DFT results

Calculations on the recoil ejection of SiCl from the surface of Si0.5Ge0.5(100)-(2×1) fully H-terminated on the dimers, with 4.9 Cl per nm² on former H sites (kick along the outward normal to the group SiCl as a whole, which has 3 Si-Ge bonds to the surface and whose Si lies 2.03 Å below the highest atom, 1.22 nm² cell at 0 K, one trajectory after a recoil of 7.965 eV) with r2SCAN molecular dynamics yield a force pulling the SiCl back (at 12.22 fs) of 3.39 eV/Å, a force pulling the SiCl back (at 23.82 fs) of 4.07 eV/Å, a force pulling the SiCl back (at 36.7 fs) of 2.35 eV/Å, a force pulling the SiCl back (at 54.3 fs) of 1.31 eV/Å, a force pulling the SiCl back (at 74.1 fs) of 0.95 eV/Å and a force pulling the SiCl back (at 96.1 fs) of 0.81 eV/Å.